Computed values

vapor-phase reaction of Ir(acac)(CO)2 with SiH4 to form the oxidative-addition product IrH(SiH3)(acac)(CO)2, acac: acetylacetonate / transition-state theory with Eckart tunneling on ωB97M-V//ωB97X-D3(BJ) (remark: this method missed its lab check on rates; may be far slower at low pressure) / log10 of the reaction probability per collision (100 °C, high-pressure limit): -12.1 / log10 of the reaction probability per collision (200 °C, high-pressure limit): -10.4 / log10 of the reaction probability per collision (300 °C, high-pressure limit): -9.2 / log10 of the reaction probability per collision (400 °C, high-pressure limit): -8.4
O vacancy in amorphous In–Ga–Zn–O with a cation ratio In:Ga:Zn of 5:1:6, 162-atom sample no. 6 / HISS (remark: a learned potential made the glass; not checked against measurements) / long-range migration barrier from the deepest site (charge +2): 1.13 eV
the reactant complex of the gas-phase reaction Ru(tmm)(CO)2 + Si(NH2)(OSiH3)3 → RuH(NHSi(OSiH3)3)(tmm)(CO)2, singlet; second reactant: a molecular model of an amino group on oxide; surface modeled: silicon oxynitride; tmm: trimethylenemethane / ωB97X-D3(BJ) / entropy at 298 K and 1 bar relative to the separated reactants: -220.0 J/(mol K) / total Hirshfeld charge on the first reactant's atoms: -0.12 e
polar orthorhombic (Pca21) Hf0.5Zr0.5O2 with Ca on 3.12% of the cation sites and compensating vacancies on 1.56% of the O sites, stress-free, one quasi-random Zr16Hf15CaO63 cell, lowest unconstrained path found for polarization reversal in 32 formula units / r2SCAN (remark: not checked against measurements) / switching barrier: 43.4 meV per formula unit